DFT results

| crystal | symmetry | functional | result |
|---|---|---|---|
| orthorhombic ordered Zr₀.₈Ti₀.₂ | Ibam, no. 72 | DFT-r2SCAN | C_abs/V of a small sphere in water (400–700 nm) 12 μm²/μm³; C_abs/V of a small sphere in water (700–1350 nm) 4.0 μm²/μm³ |
| triclinic SrZnNi(PO₄)₂ | P1̄, no. 2 | r2SCAN+U | magnetization M 0.00 Bohr magnetons per atom |